Computed values

At the DFT (LDA) level, wurtzite-type Zn<sub>0.67</sub>Mg<sub>0.33</sub>O containing Hf at 4.17% of cation sites and charge-balancing cation vacancies at 4.17% of cation sites (zero stress, single Zn<sub>28</sub>Mg<sub>16</sub>Hf<sub>2</sub>O<sub>48</sub> SQS, monodomain state) (remark: the same calculation in r2SCAN+rVV10 missed its lab check) shows a piezo coefficient d33 of 36.0 pm/V, a piezo coefficient d31 of -13.6 pm/V, a piezo coefficient d15 of -8.9 pm/V and a film piezoelectric modulus d33,f under substrate clamping, along c of 14.10 pm/V.
According to DFT-HSE06, Hf<sub>0.5</sub>Zr<sub>0.5</sub>O<sub>2</sub> (Pca2₁) doped with Te at 12.5% of the cation sublattice (fully relaxed (zero stress), one Hf<sub>14</sub>Zr<sub>14</sub>Te<sub>4</sub>O<sub>64</sub> SQS realization, single ferroelectric domain, Voigt axes 1 ∥ long lattice vector and 3 ∥ P counted from fluorite) (remark: not checked against measurements; functionals disagree widely) has a piezo coefficient d33 of 0.4 pm/V and a film piezoelectric modulus d33,f under substrate clamping, along c of -1.16 pm/V.
According to DFT (LDA), La,Gd-codoped polar orthorhombic (Pca2_1) HfO<sub>2</sub> with La on 3.12% and Gd on 3.12% of the cation sites and compensating vacancies on 1.56% of the O sites (fully relaxed (zero stress), one Hf<sub>30</sub>LaGdO<sub>63</sub> SQS realization, single ferroelectric domain, Voigt axes 1 ∥ long lattice vector and 3 ∥ P counted from fluorite) (remark: not checked against measurements) has a piezo coefficient d33 of -3.1 pm/V, a piezo coefficient d31 of -0.9 pm/V, a piezo coefficient d32 of -2.5 pm/V, a piezo coefficient d15 of -1.5 pm/V, a piezo coefficient d24 of 7.3 pm/V and a film piezoelectric modulus d33,f under substrate clamping, along c of -4.26 pm/V.
According to DFT-HSE06, hexagonal wurtzite Al<sub>0.67</sub>Sc<sub>0.33</sub>N with compensating cation and N vacancies at sublattice site fractions of 2.08% and 2.08% respectively (zero stress, single Al<sub>31</sub>Sc<sub>16</sub>N<sub>47</sub> SQS, monodomain state) has a piezo coefficient d33 of 27.5 pm/V, a piezo coefficient d31 of -9.4 pm/V, a piezo coefficient d15 of -2.0 pm/V and a film piezoelectric modulus d33,f under substrate clamping, along c of 14.61 pm/V.